DFT results

We ran r²SCAN on an O atom (bonded to 2 In and 1 Ga; 2.74 Å from the defect) at an O vacancy (charge +2; the missing O was bonded to 2 Ga and 1 Zn; nearest metals Zn at 1.6 Å, Ga at 2.3 Å, Ga at 2.3 Å, Ga at 2.6 Å and Ga at 3.2 Å) in am-InGaZnO4 (remark: such values missed their lab check; a learned potential made the glass) and found that its electric quadrupole coupling constant C_Q of the O-17 nucleus is 3.95 MHz and its quadrupole asymmetry parameter η is 0.63.